Simulation summary

SCAN gives tetragonal potassium lanthanum tin oxide KLaSn2O6 [P4/mmm] (+1.2% uniaxial strain along [100]) an elastic strain energy of 1.478 meV/atom and an axial stress under uniaxial loading (tensile positive) of 3.086 GPa.
PET-MAD-S 1.6 (machine-learned potential) gives cubic Ta [Im-3m] (+1% biaxial strain in the (111) plane) an elastic strain energy of 2.264 meV/atom and an average of the two in-plane principal stresses (tension taken as positive) of 1.978 GPa.
PET-OMat-S (machine-learned potential) predicts that tetragonal beryllium mercury selenide BeHg4Se5 [I-4] (+1.6% biaxial strain in the (100) plane) has an elastic strain energy of 2.520 meV/atom and an average of the two in-plane principal stresses (tension taken as positive) of 0.901 GPa.
SevenNet-l3i5 (machine-learned potential) gives trigonal titanium manganese chromium oxide TiMnCrO6 [P312] (+3.6% shear strain between [0001] and [1-100]) (remark: not the ground state; doubtful: the cells may differ in a second way, such as a distortion that only some of them made, so their differences needn't come from the stated change) an elastic strain energy of 2.634 meV/atom and a shear stress component of 2.784 GPa.
PET-MAD-S 1.6+D3(BJ) (machine-learned potential) gives monoclinic zinc nitride ZnN6 [C2] (-3% biaxial strain in the (001) plane) an elastic strain energy of 4.072 meV/atom and an average of the two in-plane principal stresses (tension taken as positive) of -1.571 GPa.
SevenNet-l3i5+D3(BJ) (machine-learned potential) gives C16H10ZnN4O2 [P-1] (+1.2% uniaxial strain along [100]) an elastic strain energy of 0.021 meV/atom and an axial stress under uniaxial loading (tensile positive) of 0.029 GPa.
DFT (PBEsol) predicts that tetragonal ordered Cd0.25Hg0.5Zn0.25Te [I-4] (+1.6% biaxial strain in the (001) plane) has an elastic strain energy of 2.057 meV/atom and an average of the two in-plane principal stresses (tension taken as positive) of 0.667 GPa.
r²SCAN+rVV10 gives Ag2WBr6 [R-3] (+1.5% biaxial strain in the (0001) plane, other dimensions held) an elastic strain energy of 1.880 meV/atom and an average of the two in-plane principal stresses (tension taken as positive) of 0.831 GPa.
optPBE-vdW gives trigonal In6 S3 Se2 Te1 [P3m1] (-3% uniaxial strain along [11-20], other dimensions held) an elastic strain energy of 5.583 meV/atom and an axial stress under uniaxial loading (tensile positive) of -1.950 GPa.
PET-OMat-S (machine-learned potential) gives tetragonal Li2 Mn1 Se4 Si1 [I-42m] (+2.25% biaxial strain in the (001) plane, other dimensions held) an elastic strain energy of 6.515 meV/atom and an average of the two in-plane principal stresses (tension taken as positive) of 1.886 GPa.
DFT (PBEsol) predicts that orthorhombic Cd1 Mg2 S2 Te1 [Cmc2_1] (+3% biaxial strain in the (001) plane) has an elastic strain energy of 10.76 meV/atom and an average of the two in-plane principal stresses (tension taken as positive) of 2.175 GPa.
DFT (PBEsol) gives Cd4Mg3S2Se5 [R3m] (+2.4% biaxial strain in the (11-20) plane) an elastic strain energy of 9.006 meV/atom and an average of the two in-plane principal stresses (tension taken as positive) of 2.951 GPa.
MACE-MPA-0 (machine-learned potential) predicts that tetragonal Cu1 Fe1 Ga2 Ir2 Ti2 [P-4m2] (-1.5% biaxial strain in the (001) plane, other dimensions held) has an elastic strain energy of 8.787 meV/atom and an average of the two in-plane principal stresses (tension taken as positive) of -7.184 GPa.
SevenNet-0 (machine-learned potential) gives Ti5C2N3 [Immm] (-3% biaxial strain in the (001) plane) an elastic strain energy of 30.41 meV/atom and an average of the two in-plane principal stresses (tension taken as positive) of -17.01 GPa.
r2SCAN meta-GGA gives cubic platinum oxide Pt3O4 [Pm-3n] (-1% uniaxial strain along [001]) an elastic strain energy of 0.914 meV/atom and an axial stress under uniaxial loading (tensile positive) of -2.182 GPa.
rVV10 predicts that C2N4O4S3 [C2/c] (-3% biaxial strain in the (001) plane) has an elastic strain energy of 3.020 meV/atom and an average of the two in-plane principal stresses (tension taken as positive) of -1.198 GPa.
PET-MAD-S 1.6 (machine-learned potential) gives L12 TiRh3 (+1.8% shear strain between [110] and [001]) an elastic strain energy of 2.391 meV/atom and a shear stress component of 3.002 GPa.
DFT (PBEsol) gives trigonal Fe-Ni compound Fe7Ni2 [P-3m1] (+1.2% biaxial strain in the (0001) plane) an elastic strain energy of 3.998 meV/atom and an average of the two in-plane principal stresses (tension taken as positive) of 5.048 GPa.
DFT (PBEsol) gives MgAl2O4 spinel (-1.5% biaxial strain in the (110) plane) an elastic strain energy of 5.607 meV/atom and an average of the two in-plane principal stresses (tension taken as positive) of -6.037 GPa.
PET-OMat-S (machine-learned potential) gives tetragonal Pd-Ag-Au compound Pd20AgAu3 [I4/mmm] (+1.6% uniaxial strain along [110]) an elastic strain energy of 0.658 meV/atom and an axial stress under uniaxial loading (tensile positive) of 0.842 GPa.
Vashishta (force field) predicts that 33R-SiC [R3m] (+2.4% biaxial strain in the (10-10) plane) has an elastic strain energy of 15.69 meV/atom and an average of the two in-plane principal stresses (tension taken as positive) of 9.651 GPa.
EAM (force field) gives orthorhombic ordered W0.6Mo0.4 [Fmmm] (+0.75% uniaxial strain along [001]) an elastic strain energy of 1.035 meV/atom and an axial stress under uniaxial loading (tensile positive) of 2.794 GPa.
PET-OMAD-S+D3(BJ) (machine-learned potential) predicts that Sr2GaP2O8F2 [P21/c] (+0.75% biaxial strain in the (001) plane) has an elastic strain energy of 0.657 meV/atom and an average of the two in-plane principal stresses (tension taken as positive) of 1.112 GPa.
DFT (PBEsol) predicts that rhombohedral barium yttrium oxide Ba3Y4O9 [R3] (+2% biaxial strain in the (10-10) plane) has an elastic strain energy of 7.532 meV/atom and an average of the two in-plane principal stresses (tension taken as positive) of 3.759 GPa.